* α-gallium(III) nitride, Na-on-Ga substitution, charge 0, spin 1, about Cs symmetry, nucleus: Ga with 4 N at 1.89 to 1.98 Å, 4.8 Å from the atom with the most spin, mean of 3 alike: HSE06 (remark: the isotropic part lacks core polarization) isotropic ⁶⁹Ga hyperfine coupling a -5.87 MHz, axial ⁶⁹Ga hyperfine coupling b (A∥ = a + 2b) 0.33 MHz
* beta-Ga2O3 (C2/m), As on O's site, charge 0, spin 1/2, on the O site with 3 Ga at a mean 1.91 Å, about Cs symmetry, nucleus: Ga with 6 O at 1.94 to 2.09 Å, 4.46 Å from the atom with the most spin, mean of 2 alike: PBEsol on HSE06 geometries (remark: this charge is never the stable one; the isotropic part lacks core polarization) isotropic ⁶⁹Ga hyperfine coupling a 35.4 MHz, axial ⁶⁹Ga hyperfine coupling b (A∥ = a + 2b) 2.46 MHz
* monoclinic IGZO (P2/m), Sn–O defect pair (Sn_Ga–O_i), Ga and Zn ordered in rows, charge 0, spin 1/2, about C1 symmetry, nucleus: Ga with 5 O at 1.84 to 2.06 Å, 1.84 Å from the atom with the most spin: r2SCAN on HSE06 geometries (remark: this charge is never the stable one; the isotropic part lacks core polarization; in a test radical the isotropic part was over 25% off the all-electron value) isotropic ⁶⁹Ga hyperfine coupling a -66.3 MHz, axial ⁶⁹Ga hyperfine coupling b (A∥ = a + 2b) 4.52 MHz
* quartz (silicon dioxide) (P3_221), Ga–H defect pair (Ga_Si–H_i), charge -1, spin 1/2, about C1 symmetry, nucleus: Ga with 3 O at 1.82 to 1.93 Å, part of the defect and with the most spin: r2SCAN on HSE06 geometries (remark: this charge is never the stable one; the isotropic part lacks core polarization; in a test radical the isotropic part was over 25% off the all-electron value) isotropic ⁶⁹Ga hyperfine coupling a 4452 MHz, axial ⁶⁹Ga hyperfine coupling b (A∥ = a + 2b) 92.0 MHz
* ZB gallium(III) arsenide, vacant Ga site, charge -2, spin 1/2, about C3v symmetry, nucleus: Ga with 4 As at 2.45 to 2.48 Å, 2.45 Å from the atom with the most spin, mean of 3 alike: DD-PBE0 on HSE06 geometries (remark: sensitive to the k-mesh; the isotropic part lacks core polarization) isotropic ⁶⁹Ga hyperfine coupling a -25.5 MHz, axial ⁶⁹Ga hyperfine coupling b (A∥ = a + 2b) 4.11 MHz
* zinc-blende GaP (F-43m), vacancy of Ga next to a vacancy of P, charge -1, spin 1/2, about Cs symmetry, nucleus: Ga with 4 P at 2.36 to 2.38 Å, 3.71 Å from the atom with the most spin, mean of 2 alike: DD-PBE0 on HSE06 geometries (remark: this charge is never the stable one; the isotropic part lacks core polarization) isotropic ⁶⁹Ga hyperfine coupling a 28.3 MHz, axial ⁶⁹Ga hyperfine coupling b (A∥ = a + 2b) 2.12 MHz